Simulation summary

Q: What does rVV10 give for Ti substituting for Ta (site 1 of 2) in 6R-TaS2 in R3m (1 in 8) (remark: doubtful: the cells may differ in a second way, such as a distortion that only some of them made, so their differences needn't come from the stated change)?
A: The electronic density of states near the Fermi level (within about 0.4 eV) is 0.525 states/eV per atom.

Q: What does LDA give for K2MoCl4Br2 in C2/m, no. 12?
A: The electronic density of states near the Fermi level (within about 0.4 eV) is 0.421 states/eV per atom, the spin polarization P close to the Fermi level is 98.42 % and the largest local magnetic moment (spin contribution) is 1.809 μ_B.

Task: estimate the GAM result for a Lu-for-Sc substitution (14-fold site) in Sc4PtPd2Zn in R-3m, no. 166 (substitution level 1/16).
Answer: electronic density of states near the Fermi level (within about 0.4 eV) 0.846 states/eV per atom

Task: estimate the r2SCAN result for Ti4Cu5Ag7 in P-43m, no. 215.
Answer: electronic density of states near the Fermi level (within about 0.4 eV) 0.740 states/eV per atom

Task: estimate the PBEsol result for FeZnSn2O6 in R3, no. 146.
Answer: electronic density of states near the Fermi level (within about 0.4 eV) 0.368 states/eV per atom, spin polarization P close to the Fermi level -94.85 % and largest local magnetic moment (spin contribution) 3.531 μ_B

Task: estimate the r2SCAN result for a neutral In vacancy (site 2 of 3) in CoIn6 in P4/mmm (28-atom cell).
Answer: electronic density of states near the Fermi level (within about 0.4 eV) 0.581 states/eV per atom

Q: What does HSE06 give for a Pt-for-Pd substitution (5-fold site) in Sr2Pd3AlSi4 in C222, no. 21 (substitution level 1/9)?
A: The electronic density of states near the Fermi level (within about 0.4 eV) is 0.300 states/eV per atom.

Task: estimate the r2SCAN result for Sr4Sn3Si in Pmm2, no. 25.
Answer: electronic density of states near the Fermi level (within about 0.4 eV) 0.396 states/eV per atom

Task: estimate the PBEsol result for a neutral Sb vacancy in Nb8RhCo2Sb4 in I-42m, no. 121 (30-atom supercell).
Answer: electronic density of states near the Fermi level (within about 0.4 eV) 0.863 states/eV per atom

Task: estimate the PBEsol result for a Zr-for-Nb substitution (14-fold site) in Nb4W2Mo3 in P-3m1, no. 164 (substitution level 1/16) (remark: doubtful: the average over energy may be far from the value at the Fermi level itself, and can even change the other way).
Answer: electronic density of states near the Fermi level (within about 0.4 eV) 0.598 states/eV per atom

Task: estimate the r2SCAN-L result for RuIr3O8 in R-3, no. 148.
Answer: electronic density of states near the Fermi level (within about 0.4 eV) 0.621 states/eV per atom

Task: estimate the r2SCAN+SOC result for a Sn-for-In substitution in Zr2InN in P6_3/mmc, no. 194 (substitution level 1/8).
Answer: electronic density of states near the Fermi level (within about 0.4 eV) 0.389 states/eV per atom